Computed values

Crystal  Space group  Case  Method  Remark  Result  observed
La2Mn2O5  #55  shear strain of +4.5% between the [001] and [010] directions  vdW-DF2  -  total magnetic moment per atom 0.80 μB/atom  -
ordered Ga0.2Al0.8N  #87  under uniaxial strain of -4.5% in the [100] direction, other dimensions fixed  DFT (PBEsol)  -  hole effective mass (harmonic mean over directions) 0.643 m_0; E_strain 30.39 meV atom⁻¹; tension-positive uniaxial stress -27.05 GPa  -
Ni3In2  P-3m1  on the lattice of Ag3In2  DFT (PBEsol)  -  total magnetic moment per atom 0.06 μB/atom  -
orthorhombic Sb2S3  -  -  HSE06+D3(BJ)  -  calculated bandgap energy 1.83 eV  band gap 1.7 eV (orthorhombic, 300 K)
Ba3Cu4Sb4  #12  -  r2SCAN meta-GGA  -  cell volume per atom 26.8 Å^3/atom  -
Fe2CoPd8  #12  with the lattice vectors of Fe2CoNi8  DFT (PBEsol)  -  mean nearest-neighbour distance 2.401 angstrom; average distance from the Pd site to its 12 nearest neighbors 2.470 angstrom  -
CrCu2ZnN  P4/mmm  -  PBEsol+SOC  -  total magnetic moment per atom 0.26 μB/atom  -
NiAg2Mn2O6  #146  -  AM05  -  calculated bandgap energy 0.70 eV  -
NiVO4  #12  -1.5% [010] uniaxial strain  r2SCAN meta-GGA  -  cell volume per atom 10.9 Å^3/atom  -
Ba2LuBiO6  #225  -  SCAN  -  ΔE relative to R-3 3.76 meV atom⁻¹  -
CsRbAg2SSe  Amm2  -  BLYP+D3  doubtful  hole effective mass (harmonic mean over directions) 1.421 m_0  -
AgNaIn2Se4  #121  -  HSE06 hybrid DFT  -  calculated lowest direct bandgap 1.387 eV; hole effective mass (harmonic mean over directions) 0.455 m_0  -